Computed values

Within DFT-r2SCAN, Tl3AtF2 (space group P2_1/m) is found to have a r²SCAN energy gap without spin-orbit interaction of 2.48 eV.

Within DFT-r2SCAN, RbAgCuF6 (space group C2) is found to have a density of states effective mass for electrons of 10 m₀, a conduction-band effective DOS at 300 K of 8e+20 cm^-3, a CB1–CB2 separation within the CBM spin channel of 0.40 eV, an effective mass (holes) of 45 m₀, a valence band DOS mass of 20 m₀ and a valence band effective density of states Nv at 300 K of 2.3e+21 cm^-3.

Sr3CaF8 (space group I4/mmm) was studied in DFT-r2SCAN, where its effective mass of electrons equals 0.56 m₀.

BiScV2O8 (space group P-3m1) was studied in DFT-r2SCAN, where its mean atoms-in-molecules (AIM) charge on Bi equals 2.09 e, its mean atoms-in-molecules (AIM) charge on Sc equals 2.17 e, its mean atoms-in-molecules (AIM) charge on V equals 2.27 e and its mean atoms-in-molecules (AIM) charge on O equals -1.10 e.

YTaFe (space group P4/nmm) was studied in DFT-r2SCAN, where its bare intraband plasma frequency ħω_p equals 3.60 eV, its unscreened plasma energy (minimum over polarisation directions) equals 1.93 eV, its lowest plasmon energy equals 14.97 eV, its solar absorptivity of the opaque material equals 46 %, its T_vis of a 10 nm film equals 22 % and its bandwidth of hyperbolic dispersion equals 0.02 eV.

MgCdTe2 (space group Amm2) was studied in DFT-HSE06, where its calculated band gap equals 2.23 eV.

Tm3InS6 (space group Pnnm) was studied in DFT-r2SCAN, where its ΔHf equals -1.96 eV atom⁻¹.

Mg4ZrNb3N8 (space group R-3m) was studied in DFT-r2SCAN, where its magnitude of the Nb quadrupole coupling constant equals 22.7 MHz and its maximum niobium nuclear quadrupole resonance (NQR) frequency equals 3.68 MHz.

Within DFT-r2SCAN, RhIrGaAl (space group F-43m) is found to have a bare plasma frequency ωpl of 4.81 eV, a square root of the mean-square Fermi velocity of 5.70 ×10⁵ m/s and a resistivity–mean free path product (ρλ) of 16.7 ×10⁻¹⁶ Ω m².

Within DFT-r2SCAN, Ba2MoN3 (space group P-1) is found to have a density of states effective mass for electrons of 1.2 m₀, a conduction-band effective DOS at 300 K of 3.4e+19 cm^-3, an E_CB2 − E_CB1 of 0.53 eV, an effective mass (holes) of 4.7 m₀, a valence band DOS mass of 6.4 m₀ and a valence band effective density of states Nv at 300 K of 4e+20 cm^-3.

Within r2SCAN+rVV10, KInGa2I4 (space group P2/m) is found to have a mean atoms-in-molecules (AIM) charge on K of 0.81 e, a mean atoms-in-molecules (AIM) charge on In of 0.62 e, a mean atoms-in-molecules (AIM) charge on Ga of 0.56 e and a mean atoms-in-molecules (AIM) charge on I of -0.64 e.

K2Tl3Br5 (space group C2/m) was studied in DFT-HSE06, where its calculated band gap equals 3.19 eV.

Ca2Y (space group Cmcm) was studied in DFT-r2SCAN, where its mean atoms-in-molecules (AIM) charge on Ca equals 0.68 e and its mean atoms-in-molecules (AIM) charge on Y equals -1.36 e.

Rb2U2NpS6 (space group C2/m) was studied in r2SCAN+rVV10, where its mean atoms-in-molecules (AIM) charge on Rb equals 0.82 e, its mean atoms-in-molecules (AIM) charge on U equals 2.02 e, its mean atoms-in-molecules (AIM) charge on Np equals 1.90 e and its mean atoms-in-molecules (AIM) charge on S equals -1.26 e.

GeAs2 (space group Pbam) was studied in r2SCAN+rVV10, where its occupation n_4s per Ge atom equals 1.4, its band center ε_4s − E_VBM of occupied Ge states equals -9.08 eV, its occupation n_4p per Ge atom equals 2.5, its occupation n_4s per As atom equals 1.7, its band center ε_4s − E_VBM of occupied As states equals -10.46 eV and its occupation n_4p per As atom equals 3.3.

C16H12Ag2N8 (space group P-1) was studied in r2SCAN+rVV10, where its electric field gradient Vzz at Ag equals 13.1 ×10²¹ V/m² and its asymmetry parameter of the electric field gradient at Ag equals 0.40.